First-principles data

When Li_Ag in Ba2AgZn3 (space group Fmmm) (1 in 4) is calculated with PET-MAD-S 1.6 (machine-learned potential), the substitutional energy is 0.54 eV.
When B_Ga (site 2 of 2) in hexagonal Ga2S3 (1 in 12) is calculated with r2SCAN, the substitutional energy is 1.34 eV.
We ran rMS-RPBEl on La_Sr (12-fold site) in Sr3In11 (space group C2/m) (1 in 6) (remark: doubtful: it includes the strain energy of another functional's geometry) and found that its substitutional energy is -0.24 eV.
We ran HSE06 on In substituting for Ag in Sr3CaAg4 (space group P4/mmm) (1 in 16) and found that its substitutional energy is -0.43 eV.